Simulation summary

α-cristobalite SiO2(101) with 4.9 single silanols per nm², band of the symmetric N-C stretch of CH3 bonded to N (3 modes per cell) at the reacting site after the step O-SiMe3* + Sn(NMe2)4 → O-Sn(NMe2)3* + SiMe3(NMe2) (earlier: SiMe3(NMe2) binds at O-H and loses NMe2 as HNMe2), 1.6 nm² cell by rev-vdW-DF2 (remark: not checked against measurements; the product may have lower forms) -> IR band intensity per simulation cell (electric field along the surface normal) 42 km/mol
monoclinic (P21/c) ZrO2 with Ba on 3.12% of the cation sites and W on 3.12% of the cation sites, stress-free, one quasi-random Zr30BaWO64 cell by r2SCAN+rVV10 (remark: not checked against measurements) -> B_VRH 153 GPa, G_VRH 89 GPa